Calculated properties

PBE gives ordered W₀.₅Mo₀.₅ (space group Cmmm) a theoretical density of 14.52 g/cm³, an average nearest-neighbor distance of 2.749 Å, a lattice constant a of 3.170 Å, a cell parameter along the b axis of 4.492 Å, a c-axis lattice parameter of 4.492 Å and a shortest interatomic distance involving W of 2.749 Å.
PBE gives Pt₂RuNiSi₄ (platinum ruthenium nickel silicide) (space group Pm) a theoretical density of 9.667 g/cm³, an average nearest-neighbor distance of 2.400 Å, a lattice constant a of 5.520 Å, a cell parameter along the b axis of 3.351 Å, a c-axis lattice parameter of 6.149 Å and an angle between the a and c axes of the conventional cell of 90.01 degrees.
PBE gives H₂InTiO₄ (space group Pm) a theoretical density of 4.916 g/cm³, an average nearest-neighbor distance of 1.431 Å, a lattice constant a of 4.634 Å, a cell parameter along the b axis of 3.170 Å, a c-axis lattice parameter of 5.259 Å and an angle between the a and c axes of the conventional cell of 90.37 degrees.
As measured, unstrained V3Ga (Pm-3n) has a density of 6.64 g/cm³ (x-ray lattice parameters). PBE gives A15 V3Ga (space group Pm-3n) (+0.75% uniaxial strain along [001]) a theoretical density of 6.722 g/cm³, an average nearest-neighbor distance of 2.455 Å, a shortest V–neighbor distance in the first coordination shell of 2.368 Å, a first-shell V bond distance (max.) of 2.952 Å and an average lateral strain of -0.257 %.
PBE gives Ba₂TiZrO₆ (barium titanium zirconium oxide) (space group Fm-3m) a theoretical density of 6.047 g/cm³, an average nearest-neighbor distance of 2.196 Å, a lattice constant a of 8.242 Å and a mean distance between the zirconium site and the 6 closest atoms of 2.119 Å.
PBE+D3(BJ) predicts that AlB₃P₄ (space group Imm2) has a theoretical density of 2.262 g/cm³, an average nearest-neighbor distance of 1.911 Å, a lattice constant a of 3.338 Å, a c-axis lattice parameter of 5.980 Å and a mean first-shell distance ⟨R⟩ for the P site of 1.912 Å.
Experiment gives unstrained MgCu2 (Fd-3m) a density of 5.7924 g/cm³ (single crystal, 200 K). PBE gives MgCu2 (space group I4/mmm) (-3% uniaxial strain along [100]) a theoretical density of 5.810 g/cm³, an average nearest-neighbor distance of 2.604 Å, a shortest Cu–neighbor distance in the first coordination shell of 2.542 Å and an average lateral strain of 1.602 %.
As measured, CuCdSb (F-43m) has a = 6.262 Å (cubic fluorite-like). PBEsol predicts that half-Heusler CuCdSb has a theoretical density of 8.084 g/cm³, an average nearest-neighbor distance of 2.708 Å, a lattice constant a of 6.254 Å and a mean distance between the copper site and the 8 closest atoms of 2.708 Å.